Calculated properties

γ-InSe in R3m, Mn interstitial defect; r²SCAN+rVV10 (remark: a lower state may be missing); N<sub>unpaired</sub> (q = +2): 5; N<sub>unpaired</sub> (q = +1): 4; N<sub>unpaired</sub> (q = 0): 5; Mn local moment for q = +2 (PAW sphere): 4.43 μ_B; Mn local moment for q = +1 (PAW sphere): 4.25 μ_B; Mn local moment for q = 0 (PAW sphere): 4.35 μ_B
Aurivillius-phase SrBi<sub>2</sub>Ta<sub>2</sub>O<sub>9</sub> in Cmc2<sub>1</sub>, Na dopant on a Bi site; DFT (r2SCAN); N<sub>unpaired</sub> (q = +3): 1; N<sub>unpaired</sub> (q = +1): 1; N<sub>unpaired</sub> (q = 0): 0.0; N<sub>unpaired</sub> (q = -2): 0.0
Al<sub>7</sub>BN<sub>8</sub> in Cm, Ti interstitial defect, an ordered alloy; DFT (r2SCAN) (remark: the spin is unsure; a lower state may be missing; the guest may have taken a host atom's site); N<sub>unpaired</sub> (q = +2): 0.0; N<sub>unpaired</sub> (q = +1): 1; Ti local moment for q = +1 (PAW sphere): 0.83 μ_B
B-Nb<sub>2</sub>O<sub>5</sub>, Sr dopant on a Nb site; DFT (r2SCAN) (remark: the spin is unsure); N<sub>unpaired</sub> (q = +3): 2; N<sub>unpaired</sub> (q = +1): 0.0; N<sub>unpaired</sub> (q = 0): 1; N<sub>unpaired</sub> (q = -1): 0.0; N<sub>unpaired</sub> (q = -3): 0.0; Sr local moment for q = +3 (PAW sphere): 0.00 μ_B
ordered AlSb<sub>0.75</sub>As<sub>0.25</sub> in P-43m, Sn dopant on an As site, an ordered alloy; r²SCAN+rVV10; N<sub>unpaired</sub> (q = 0): 1; N<sub>unpaired</sub> (q = -1): 0.0; Sn local moment for q = 0 (PAW sphere): 0.15 μ_B
Si<sub>2</sub>CN<sub>4</sub> in Aea2, Ta interstitial defect; DFT (r2SCAN) (remark: the spin is unsure; a lower state may be missing); N<sub>unpaired</sub> (q = +4): 1; N<sub>unpaired</sub> (q = +3): 0.0; N<sub>unpaired</sub> (q = +2): 1; N<sub>unpaired</sub> (q = +1): 0.0; N<sub>unpaired</sub> (q = 0): 1; N<sub>unpaired</sub> (q = -1): 0.0
zinc blende InP in F-43m, Ce dopant on an In site; r²SCAN+rVV10; N<sub>unpaired</sub> (q = +1): 0.0; N<sub>unpaired</sub> (q = 0): 1; Ce local moment for q = 0 (PAW sphere): 0.94 μ_B
cubic Y2O3 in Ia-3, interstitial B; DFT (r2SCAN) (remark: the spin is unsure; a lower state may be missing); N<sub>unpaired</sub> (q = -2): 1; N<sub>unpaired</sub> (q = -3): 0.0